Calculated properties

When the aqueous cleavage of the Si-Si bond of SiF3-SiH2BH3⁻ (a cluster model of boron-doped silicon) by OH⁻ (plus 3 explicit H2O, etchant conc. 1 M, proceeding associatively) is calculated with DLPNO-CCSD(T)/CBS//B3LYP-D4 plus ωB97M-V/SMD solvation (remark: this method missed its lab check; the change with temperature is unreliable; continuum solvation is poor at so high a charge), the log10 of the per-bond transition state theory rate in s⁻¹ at 80 °C in 1 M etchant is -5.3. When the reaction Al(N(CH3)2)2(hfac)* → Al(N(CH3)2)2* + hfac* on Al/Cu-terminated η2-CuAl(001) (axes b < c < a) (hfac: hexafluoroacetylacetonate) is calculated with r2SCAN+rVV10//rev-vdW-DF2 (remark: this method puts whole depositions too far uphill), the energy of reaction with all species adsorbed separately is 0.31 eV. When Al migration in bulk Cu is calculated with r2SCAN+rVV10 (remark: the same calculation in r2SCAN missed its lab check), the energy difference between substitutional Al and the most stable state of Al there is 0.00 eV and the energy of the Al_Cu–V_Cu pair relative to the most stable Al state there is 1.22 eV. When a pair made of a native O interstitial and Nb substituting for Hf in monoclinic hafnia (P21/c) (charge -2, spin 1/2, about C1 symmetry, nucleus: O with 1 Nb at 2.03 Å, 3 Hf at 2.11 to 2.82 Å and 1 O at 2.31 Å, 2.03 Å from the atom with the most spin) is calculated with r2SCAN on HSE06 geometries (remark: in a test radical the isotropic part was over 25% off the all-electron value), the isotropic ¹⁷O hyperfine constant A_iso is -1.61 MHz and the A_dip(¹⁷O) (A∥ = A_iso + 2A_dip) is -3.97 MHz. We ran LAK on r2SCAN geometries on an O atom (of a hydroxyl; neighbours Zn at 1.96 Å (which has 4 O), Ga at 2.11 Å (5 O), Zn at 2.27 Å (5 O); H at 0.974 Å; 0.97 Å from the defect) at interstitial H (charge -1; as a hydroxyl; nearest metals Zn at 2.4 Å, Zn at 2.5 Å, Ga at 2.6 Å, Ga at 2.8 Å and Zn at 3.0 Å) in non-crystalline Ga-Zn oxide of metal composition Ga:Zn = 1:1 (remark: such values missed their lab check; a learned potential made the glass; metals trap two of the electrons; includes a lasting rearrangement of the glass) and found that its ¹⁷O quadrupole coupling C_Q (eQV_zz/h) is -6.14 MHz and its electric field gradient asymmetry parameter is 0.17. We ran RPBE//rev-vdW-DF2 on Al(CH3CH(CH2)CH3)3Cl* → Al(CH3CH(CH2)CH3)2Cl* + CH3CH(CH2)CH3* on the Al/Ru-terminated RuAl(110) surface (remark: this method puts whole depositions too far uphill) and found that its energy of reaction with all species adsorbed separately is -1.07 eV. When the ligand transfer F* + SiCl2(CH3)2 → Cl* + SiFCl(CH3)2, which hands Cl to a top Al atom (originally bonded to 5 F) on (11-20) face of alpha-AlF3 (cell area 1.39 nm²) is calculated with ωB97M-V//r2SCAN+rVV10 (remark: r2SCAN+rVV10 missed its lab check on barriers), the activation energy Ea, referenced to the adsorbed state is 0.54 eV, the transition-state energy relative to the separated reactants is -0.61 eV and the reverse barrier from the adsorbed products is 0.52 eV. We ran CCSD(T)//ωB97X-D3(BJ) on the gas-phase dissociative ionization e⁻ + BMe2(CH2SiMe3) → BMe2 + CH2SiMe3⁺ (rearranged) + 2 e⁻ (remark: not checked against measurements) and found that its thermodynamic energy threshold E_thr at 0 K is 11.03 eV. When the reaction in which H2O2 oxidizes the Si-Si bond of the silicon model cluster Si(OH)3-SiH2OH in water (with 3 more explicit water molecules and 1 mol dm⁻³ etchant, oxidation in more than one step, not the most favourable route found) is calculated with ωB97M-V/C-PCM//B3LYP-D4 (remark: this method missed its lab check), the activation free energy at 25 °C (largest rise from the reactants or any earlier minimum) is 99.9 kJ/mol. We ran r²SCAN on an O atom (bonded to 3 Ga; 3.38 Å from the defect) at an O vacancy (charge +2; the missing O was bonded to 1 In and 2 Ga; nearest metals Ga at 2.0 Å, Ga at 2.3 Å, In at 2.5 Å, Ga at 2.9 Å and Ga at 3.1 Å) in non-crystalline In-Ga oxide of metal composition In:Ga = 1:2 (remark: such values missed their lab check; a learned potential made the glass) and found that its ¹⁷O quadrupole coupling C_Q (eQV_zz/h) is 5.45 MHz and its electric field gradient asymmetry parameter is 0.27. When the gas-phase protolysis SiH(N(CH3)2)3 + N2H4 → Si(N(CH3)2)3(NHNH2) + H2 is calculated with PBE0-D3(BJ)//ωB97X-D3(BJ) (remark: the same calculation in ωB97M-V missed its lab check on activation energies), the enthalpy barrier at 298 K with respect to the free reactants on the singlet potential energy surface is 132.9 kJ/mol. We ran r2SCAN on HSE06 geometries on a pair made of C substituting for O and C substituting for O in monoclinic zirconium dioxide (P21/c) (charge +1, spin 1/2, on the O site with 3 Zr at a mean 2.09 Å and the O site with 3 Zr at a mean 2.09 Å, about C1 symmetry, nucleus: Zr with 6 O at 2.06 to 2.22 Å and 1 C at 2.38 Å, 2.38 Å from the atom with the most spin) (remark: hardly checked against measurements for such a metal; the orbital term is left out, and may be large; the isotropic part lacks core polarization; in a test radical the isotropic part was over 25% off the all-electron value) and found that its Zr-91 spin-dipolar hyperfine constant A_dip (A∥ = A_iso + 2A_dip) is -2.59 MHz. When a Ga atom (bonded to 4 O at 1.80 to 1.88 Å) (the lower in coupling of 2 such) in non-crystalline Ga-Zn oxide of metal composition Ga:Zn = 5:1 (quenched sample no. 7, free of defects) is calculated with HSE06 on r2SCAN geometries (remark: such values missed their lab check; a learned potential made the glass), the NQCC C_Q for Ga-71 is -17.3 MHz. We ran LAK ΔSCF on r2SCAN geometries on an In atom (neighbours O at 2.09, 2.11, 2.11, 2.16 and 2.36 Å; H at 1.98 Å; nearest metal Zn at 3.31 Å; 1.95 Å from the defect) at an O vacancy holding one H (charge +1; as H on metal; the missing O was bonded to 3 In and 1 Zn; nearest metals In at 1.9 Å, In at 2.3 Å, In at 2.3 Å, Zn at 2.7 Å and In at 3.3 Å) in non-crystalline In-Zn oxide of metal composition In:Zn = 2:1 (remark: not checked against measurements; a learned potential made the glass; without the cell's charged background, about 0.2 eV higher per unit of positive charge) and found that its In 3d core-level shift (CLS) from the mean In binding energy in the pristine film is -0.40 eV. When tetragonal P42/nmc Hf0.5Zr0.5O2 (Hf16Zr16O64 SQS supercell, one configuration, matched to the polar phase's (101) plane at +1% biaxial strain, own lowest-energy orientation) is calculated with r2SCAN+rVV10 (remark: this method missed its lab check), the energy relative to the polar o-phase (Pca2_1) film is 50.2 meV per formula unit. When substitutional In on the Cd site at the Cd-core 30° Shockley partial in cubic CdTe (cadmium telluride) (F-43m) (Burgers vector 1/6⟨112⟩, line along ⟨110⟩, glide plane (111), core structure: glide set, unreconstructed, one defect per 18.5 Å of line) is calculated with r²SCAN, the nearest-neighbour distance of In in the bulk, charge state +1 is 2.83 angstrom and the Löwdin partial charge of In in the bulk for the +1 charge state is 0.19 e. We ran r2SCAN+rVV10 on the etch step (*O)2SiF2 + HF(g) + H2O(g) → (*O)SiF3 + *OH + H2O(g) (HF breaking the Si-O back bond, with H2O as the proton's relay; once the site has reacted with 1 HF) on α-quartz SiO2(10-10) with 7.6 vicinal silanols per nm² (in-plane cell area of 1.31 nm²) and found that its r(Si–F) (newly formed bond, product) is 1.59 angstrom and its r(O–H) (newly formed bond, product) is 0.98 angstrom. When gaseous ZnCl(OPh) (name: chloro(phenoxo)zinc) is calculated with binary-encounter-Bethe (BEB) theory on Hartree-Fock orbitals with an ωB97M-V threshold (remark: this method missed its lab check), the maximum total electron ionization cross section σ_max is 18.8 Å². We ran HSE on a pair made of a vacancy on the N sublattice and Mn substituting for Ga in wurtzite gallium nitride (P63mc) (charge +1, spin 2, about Cs symmetry, nucleus: Ga with 4 N at 1.93 to 1.98 Å, 3.12 Å from the atom with the most spin, mean of 2 alike) (remark: the isotropic part lacks core polarization) and found that its A_iso(⁶⁹Ga) is 8.96 MHz and its b(⁶⁹Ga) (axial hf term, A∥ = a + 2b) is 0.62 MHz. When the reaction Si-H* + B(OiPr)3 → Si-B(OiPr)2* + iPrOH (ligand exchange on a hydrogen-ended surface) on Si(100)-(2×1), with one H on each dimer atom (1.18 nm² cell) is calculated with HSE06-D3(BJ)//r2SCAN+rVV10 with a ωB97M-V cluster correction (remark: not checked against measurements), the forward barrier from the adsorbed state is 2.19 eV, the transition-state energy relative to the separated reactants is 1.52 eV, the reverse barrier from the adsorbed products is 0.74 eV and the overall ΔE‡ including the desorption step (greatest rise from any state to any that follows it) is 2.19 eV. When the etch step (*Ge)(*GeH)2GeF + HF(g) → (*GeH)2GeF2 + *GeH (HF breaking the Ge-Ge back bond) on hydrogen-terminated germanium (110) with one Ge-H bond per top-layer atom (in-plane cell area of 1.36 nm²) is calculated with transition-state theory on HSE06-D3(BJ)//r2SCAN+rVV10 (remark: r2SCAN+rVV10 missed its lab check on barriers), the log10 of the rate of passage through the TS in s⁻¹ per free site from the gas-phase reactant at 1 Torr and 25 °C is -21.7, the log10 of the rate of passage through the TS in s⁻¹ per free site from the gas-phase reactant at 1 Torr and 250 °C is -11.0, the log10 of the rate of passage through the TS in s⁻¹ per free site from the gas-phase reactant at 1 Torr and 600 °C is -5.2, the log10 k (k in s⁻¹, reaction from the adsorbed state, 25 °C) is -18.1, the log10 k (k in s⁻¹, reaction from the adsorbed state, 250 °C) is -4.9 and the log10 k (k in s⁻¹, reaction from the adsorbed state, 600 °C) is 2.1. We ran r²SCAN on a Zn atom (bonded to 4 O; 2.42 Å from the defect) at interstitial H (charge -1; as H on metal; nearest metals In at 1.8 Å, In at 2.0 Å, Zn at 2.4 Å, Zn at 2.7 Å and In at 3.2 Å) in amorphous oxide with a metal composition of In:Ga:Zn = 2:1:2 (remark: such values missed their lab check; a learned potential made the glass; usually not the lowest form at this charge) and found that its C_Q(⁶⁷Zn) is -16.4 MHz and its electric field gradient asymmetry parameter is 0.73. When a pair made of a vacancy on the Al sublattice and Be substituting for Al in theta-aluminum oxide (most stable configuration on the diffusion path) is calculated with GGA-PBEsol (remark: the pair may not be bound; a rival form or path lies close; not checked against measurements), the minimum principal component of the elastic dipole tensor, charge state -4, Fermi level at the valence band maximum (positive for expansion) is -19.2 eV, the second-largest principal value of the elastic dipole tensor Pij at q = -4 with the Fermi level at the valence band edge (positive sign for expansion) is -0.9 eV and the largest principal elastic dipole component, q = -4, Fermi level referenced to and set at the VBM (positive sign for lattice dilation) is 6.8 eV. We ran HSE on a pair made of Hf substituting for Y and F substituting for O in bixbyite yttria (charge -2, spin 1, on the Y site with 6 O at a mean 2.28 Å, about C1 symmetry, nucleus: Y with 6 O at 2.23 to 2.39 Å, 3.8 Å from the atom with the most spin) (remark: hardly checked against measurements for such a metal; the orbital term is left out, and may be large; the isotropic part lacks core polarization) and found that its smallest-magnitude principal component of A(⁸⁹Y) is -9.80 MHz, its intermediate-magnitude principal component of A(⁸⁹Y) is -10.3 MHz and its ⁸⁹Y HFC principal value (largest in magnitude) is -14.4 MHz. We ran r²SCAN on a Zn atom (neighbours O at 1.89, 1.95 and 1.95 Å; H at 1.61 Å; nearest metal In at 2.88 Å; 1.61 Å from the defect) at an O vacancy holding one H (charge -1; as H on metal; the missing O was bonded to 1 In, 1 Ga and 2 Zn; nearest metals In at 1.6 Å, Ga at 1.6 Å, Zn at 2.5 Å, Ga at 2.9 Å and Zn at 2.9 Å) in amorphous In-Ga-Zn oxide (In:Ga:Zn = 1:1:2) (remark: such values missed their lab check; a learned potential made the glass; metals trap two of the electrons, and in HSE06 such forms are almost never as stable as charge +1) and found that its C_Q(⁶⁷Zn) is 15.7 MHz and its electric field gradient asymmetry parameter is 0.60. When an O atom (bonded to 4 In; 3.79 Å from the defect) at interstitial H (charge +1; as a hydroxyl; nearest metals Zn at 2.2 Å, In at 2.5 Å, In at 2.7 Å, Zn at 2.8 Å and Zn at 2.9 Å) in non-crystalline In-Zn oxide of metal composition In:Zn = 1:2 is calculated with r²SCAN (remark: such values missed their lab check; a learned potential made the glass; the sign means little, as η is near 1), the ¹⁷O quadrupole coupling C_Q (eQV_zz/h) is -2.17 MHz and the electric field gradient asymmetry parameter is 1. We ran r2SCAN molecular dynamics on one impact of a neutral 25 eV H atom on clean TiN(100) surface (incidence angle 0°, b = 1.08 Å from the topmost N and b = 1.12 Å from Ti 0.2 Å below the top, T_slab = 0 K, depth below the uppermost host atom, negative above) (remark: the total energy wasn't well conserved; one trajectory, not a mean; leaves out the loss to the electrons, which may be larger) and found that its E_kin,proj(t = 68.5 fs) is 7.99 eV. We ran r2SCAN on HSE06 geometries on Pt substituting for Ga in zinc-blende gallium phosphide (charge +1, spin 1, about Cs symmetry, nucleus: Ga with 4 P at 2.35 to 2.38 Å, 3.86 Å from the atom with the most spin, mean of 2 alike) (remark: the ground state is unsure; rough, as it's sensitive to the k-mesh; the isotropic part lacks core polarization; in a test radical the isotropic part was over 25% off the all-electron value) and found that its A_iso(⁶⁹Ga) is 32.6 MHz and its b(⁶⁹Ga) (axial hf term, A∥ = a + 2b) is 3.71 MHz. When an adlayer of SiCl on Si/Ti-terminated Ti5Si3(0001) (1.44 nm² cell) is calculated with optB88-vdW//rev-vdW-DF2 (remark: not checked against measurements), the average formation energy per adsorbate at a coverage of 8.3 nm⁻², relative to gas-phase SiH4, HCl and H2 is -1.35 eV and the average formation energy per adsorbate at a coverage of 10.4 nm⁻², relative to gas-phase SiH4, HCl and H2 is -1.15 eV. When (0001) cleavage with Hf replacing Co atoms at the fracture plane in hexagonal Co (cobalt) (P63/mmc) (Hf coverage 4.78 atoms nm⁻² or 1 per 4 primitive 1×1 cells, no net cell charge, cleavage through a 1.98 Å interlayer gap) is calculated with GGA-PBEsol, the normal traction Tn at rigid opening δ = 2.2 Å is 6.44 GPa. When an isolated Ge adatom on Pt(100) is calculated with r2SCAN+rVV10 (remark: not checked against measurements), the Eb of the adatom relative to the free atom (negative = bound) is -6.644 eV. We ran PBEsol with spin-orbit coupling on single-layer NbOF2 with the NbOI2-type structure (polar initial guess, then relaxed) (remark: not checked against measurements; another form is lower than the polar one) and found that its valence band maximum relative to the vacuum above (at X) is -6.047 eV and its CBM at Y vs. vacuum (top surface) is -5.811 eV.